DFT results

1. MnPdPt3Zn3 (Pmmm): LDA (remark: doubtful: it includes the strain energy of another functional's geometry) formation energy -0.48 eV per atom
2. Pt2Ge (P31m), Rh-for-Ge substitution (site 1 of 2), 1/9 substitution: r2SCAN density of states within about 0.4 eV of the Fermi level 0.489 states/eV per atom
3. Rb3LaCl6(010) surface (C2/m), 12.0-Å-thick slab: r2SCAN surface energy 0.16 J/m²
4. Ti13Si3 (Pmm2), Ga-for-Si substitution (site 3 of 3), 1/6 substitution: PBEsol density of states within about 0.4 eV of the Fermi level 1.052 states/eV per atom
5. ThAsS (P4/nmm): r2SCAN volume 22.6 Å³ per atom
6. BaWFeP2 (I-4m2): vdW-DF2 volume 21.5 Å³ per atom
7. Ta2Mo5C3N4 (P-6m2), P-for-C substitution (next to 3 Mo and 3 Ta), 8.33% P-doped: r2SCAN lattice constant a 2.930 Å, lattice constant c 20.04 Å, mean distance from the doped site to its 6 nearest neighbours 2.343 Å, change in volume per atom 1.507 %
8. Ru4Co5 (I4/mmm): PBEsol volume 11.5 Å³ per atom
9. Rh2O3(II)-type Al2O3, Te-for-Al substitution, 12.5% Te-doped: optB88-vdW theoretical widest gap near the Fermi level 2.495 eV, theoretical gap between filled and empty levels 0.000 eV [experiment: undoped Al2O3 (corundum, R-3c): band gap = 9.1 eV (300 K, normal-incidence specular reflectance)]
10. MgLaPd (P-62m): rev-vdW-DF2 density of states within about 0.2 eV of the Fermi level 0.678 states/eV per atom
11. Ca5Ir3O12 (P-62m), Li-for-Ca substitution (6-fold site), 1/10 substitution: HSEsol density of states within about 0.4 eV of the Fermi level 0.267 states/eV per atom
12. Al6P2As3Sb (Pmm2), neutral vacant P site (site 2 of 2), 24 atoms/cell: HSE06 theoretical widest gap near the Fermi level 0.374 eV, theoretical gap between filled and empty levels 0.000 eV